At the GFN1-xTB (tight binding) level, GeSi2 (P-3m1) (remark: without LO-TO splitting) shows an ω_max(Γ) of 435 cm-1. At the DFT (PBE) level, GaAlAsSb (P3m1) (ε_biax = -1% in the (0001) plane) (remark: without LO-TO splitting) shows an ω_max(Γ) of 348 cm-1. According to DFT (PBEsol), ZrTiN2 (P4/mmm) (at 3 GPa) (remark: without LO-TO splitting) has an ω_max(Γ) of 591 cm-1. At the DFT (PBEsol) level, Hg6SeS2Te3 (P31m) (remark: without LO-TO splitting) shows an ω_max(Γ) of 249 cm-1.